With r2SCAN, we obtain for TiPd2CuAu in P21/m, no. 11 a Fermi-level density of states of 0.59 per eV per atom.
Calculations on Ca2AgFeO3Se in P4/nmm, no. 129 with r2SCAN yield a zz component of the Ag electric-field-gradient tensor in its principal axis system of -2.03 ×10²¹ V/m², an asymmetry parameter η of the Ag EFG tensor of 0.00, a zz component of the Fe electric-field-gradient tensor in its principal axis system of 2.92 ×10²¹ V/m², an asymmetry parameter η of the Fe EFG tensor of 0.00, a zz component of the Se electric-field-gradient tensor in its principal axis system of 19.1 ×10²¹ V/m² and an asymmetry parameter η of the Se EFG tensor of 0.00.
Calculations on lead sulphite (PbSO3) in Pnma, no. 62 with r²SCAN shifted to the HSE06 gap + spin-orbit coupling yield a photon energy hν at the 1 per micron onset of direct absorption of 4.34 eV, a calculated E_onset − E_g of 0.00 eV, a photon energy hν at the 10 per micron onset of direct absorption of 4.48 eV, a direct absorption coefficient at 589 nm of 0.00 per μm and an ideal solar cell efficiency for a 0.5 μm thick absorber with direct absorption only of 0.0 %.
Calculations on KV2IO8 in C2/m, no. 12 with r2SCAN yield an absolute value of the nuclear quadrupole coupling constant of vanadium of 3.41 MHz, a highest NQR transition frequency for V of 0.689 MHz, a zz component of the I electric-field-gradient tensor in its principal axis system of -6.68 ×10²¹ V/m², an asymmetry parameter η of the I EFG tensor of 0.54, an absolute value of the nuclear quadrupole coupling constant of iodine of 111 MHz and a highest NQR transition frequency for I of 31.7 MHz.